First-principles data

When a Rh-on-Sc substitution in cubic scandium sesquioxide (space group Ia-3) (on the 8a site with 6 O neighbours at a mean 2.12 Å) is calculated with r²SCAN, the distance from the Rh atom to its nearest neighbour, O (charge +3) is 1.95 Å, the displacement of the Rh atom from the lattice site (charge +3) is 0.00 Å, the distance from the Rh atom to its nearest neighbour, O (charge +1) is 2.01 Å, the displacement of the Rh atom from the lattice site (charge +1) is 0.00 Å, the distance from the Rh atom to its nearest neighbour, O (charge -1) is 2.13 Å and the displacement of the Rh atom from the lattice site (charge -1) is 0.00 Å.
When the reaction CH3N* → CH2N* + H* on Al/Cu-terminated η2-CuAl(001) (axes b < c < a) is calculated with optB88-vdW//rev-vdW-DF2 (remark: not checked against measurements), the reaction energy (each species adsorbed separately) is 0.18 eV.
When an O atom (in C2H7O3Sn; bonded to C and Sn, and to Zn of the surface) of the adsorbed product of the step O-Sn(OMe)3* + H2O → O-Sn(OH)(OMe)2* + MeOH (earlier: Sn(OMe)4 monomer binds at O-H and loses OMe as MeOH) on hydroxylated wurtzite ZnO(0001), with 5.6 bridging OH per nm² (coverage 0.92 per nm²) is calculated with r2SCAN ΔSCF on r2SCAN+rVV10 geometries (remark: its lab check passed, but had no case like this; the slab has an unscreened polarization field; the product may have lower forms), the final-state (screening) part of the O 1s shift (relative to the substrate's own line) is 0.94 eV.
We ran harmonic transition-state theory on r2SCAN+rVV10//rev-vdW-DF2 on adsorbed AlClI$_3$ → adsorbed AlI$_3$ + adsorbed Cl on θ-CuAl$_2$(101) with Al/Cu termination (remark: the same calculation in rev-vdW-DF2 missed its lab check on barriers; the path may rise further; only an estimate, as no saddle converged; further bonds break past the saddle) and found that its log10 of the forward rate constant in s⁻¹ (200 °C) is 10.8, its log10 of the forward rate constant in s⁻¹ (300 °C) is 11.1, its log10 of the forward rate constant in s⁻¹ (400 °C) is 11.3 and its log10 of the backward rate constant in s⁻¹ (300 °C, per site at unit coverages) is 2.7.
We ran B3LYP-D4/C-PCM on the first transition state in the aqueous oxidation of the Si-Ge bond of Si(OH)3-Ge(SiH3)3 (a cluster model of SiGe) by peracetic acid (3 further explicit waters, etchant at 1 mol/L, multistep oxidation; at this point: Si-O forms and H transfer) and found that its Si-Ge distance (bond to the leaving group) is 2.399 Å, its magnitude of the imaginary frequency is 169 cm-1, its Si-O distance (forming bond) is 2.267 Å and its angle between the forming bond and the bond to the leaving group is 79 degrees.
We ran CCSD(T)//ωB97X-D3(BJ) on the gas-phase dissociative electron attachment e⁻ + CF3CHFCF3 → i-C3F7⁻ + H (parent molecule: 1,1,1,2,3,3,3-heptafluoropropane) (remark: not checked against measurements) and found that its thermochemical threshold energy at 0 K is 1.84 eV.
When Si-O bond breaking by F⁻(aq) in SiO$_2$ modeled as a Si(OH)$_2$F-OSi(OH)$_3$ cluster (2 further explicit waters, etchant at 1 mol/L, associative path) is calculated with LC-ωPBE-D3(BJ)/SMD//B3LYP-D4 (remark: this method missed its lab check; the change with temperature is unreliable), the log10 of the Eyring rate per bond in s⁻¹ (80 °C, 1 mol/L of etchant) is 3.3.
We ran ωB97M-V/SMD//B3LYP-D4 on the second intermediate in the aqueous cleavage of the Si-N bond of Si(OSiH3)2(NH2)-NHSiH3 (a cluster model of silicon oxynitride) by F⁻ with NH4⁺ (3 further explicit waters, etchant at 1 mol/L, its parts already together, associative path; at this point: adduct) and found that its Si-N Wiberg bond order (bond to the leaving group) is 0.78, its intrinsic atomic orbital charge on the central Si is 1.84 e, its intrinsic atomic orbital charge on the leaving N is -1.18 e and its Si-F Wiberg bond order (new bond) is 0.55.